Simulation summary

cubic Zr3VPd4Pb4 [P-43m, No. 215] by DFT (r2SCAN) (remark: the magnetic order is undecided) -> max. atomic moment 2.11 μ_B, saturation magnetic polarisation J_s 0.05 T, unsigned degree of spin polarisation at E_F 39 %, energy of the lowest non-ferromagnetic order relative to the ferromagnetic state 0.0 meV per magnetic atom
FeSi2O6 [C2] by r2SCAN+U -> max. atomic moment 3.31 μ_B, saturation magnetic polarisation J_s 0.38 T, energy of the lowest non-ferromagnetic order relative to the ferromagnetic state 4 meV per magnetic atom
tetragonal CaCu5O6 [P42/mmc, No. 131] by r2SCAN+U -> max. atomic moment 0.65 μ_B, saturation magnetic polarisation J_s 0.00 T, energy of the lowest non-ferromagnetic order relative to the ferromagnetic state -101 meV per magnetic atom
rhombohedral PbNi2SnO6 [R3, No. 146] by r2SCAN+U -> max. atomic moment 1.68 μ_B, saturation magnetic polarisation J_s 0.00 T, energy of the lowest non-ferromagnetic order relative to the ferromagnetic state -30 meV per magnetic atom
Cr4NiGa3 [P-4m2] by DFT (r2SCAN) -> max. atomic moment 2.95 μ_B, saturation magnetic polarisation J_s 0.00 T, unsigned degree of spin polarisation at E_F 0.00 %, energy of the lowest non-ferromagnetic order relative to the ferromagnetic state -420 meV per magnetic atom
hexagonal U2NiIr3 [P63/mmc, No. 194] by DFT (r2SCAN) -> max. atomic moment 1.88 μ_B, saturation magnetic polarisation J_s 0.42 T, unsigned degree of spin polarisation at E_F 25 %, energy of the lowest non-ferromagnetic order relative to the ferromagnetic state 31 meV per magnetic atom
AlCrO3 [R-3] by r2SCAN+U -> max. atomic moment 2.41 μ_B, saturation magnetic polarisation J_s 0.00 T, energy of the lowest non-ferromagnetic order relative to the ferromagnetic state -76 meV per magnetic atom
hexagonal Mn3Fe3BAs2 [P-62m, No. 189] by DFT (r2SCAN) -> max. atomic moment 3.07 μ_B, saturation magnetic polarisation J_s 1.63 T, unsigned degree of spin polarisation at E_F 1 %, energy of the lowest non-ferromagnetic order relative to the ferromagnetic state 29 meV per magnetic atom